DFT results

Calculations on Cu4In3Sn (Pmm2, no. 25) (+1% axial strain in the [100] direction) with PBE yield a lattice constant a of 3.593 Å, a lattice constant b of 4.136 Å, a lattice constant c of 9.936 Å, a density of 8.068 g/cm³, a mean distance to the nearest neighbour of 2.653 Å and a shortest distance from Sn to its first shell of neighbours of 2.764 Å.
With HSE06@PBE, we obtain for NaZnHF2 (Pmmm, no. 47) a calculated band gap of 4.53 eV.
With PBEsol, we obtain for InAl2As3 (P3m1, no. 156) a shear modulus (Hill average) of 34.38 GPa, a Young's modulus (Hill average) of 87.98 GPa, an elastic constant C11 of 118.6 GPa, an elastic constant C12 of 43.43 GPa and an elastic constant C13 of 36.54 GPa.
Calculations on CoAl (cobalt aluminide) (R-3m, no. 166) ((0001) biaxial strain, ε = -2%) with PBEsol yield a density of states within about 0.2 eV of the Fermi level of 0.982 states/eV per atom, a mean Fermi velocity of 3.357 10⁵ m/s, a largest spin moment on one atom of 0.429 μB, an energy relative to the unstrained cell of 9.689 meV/atom and a mean in-plane stress, positive in tension of -6.237 GPa.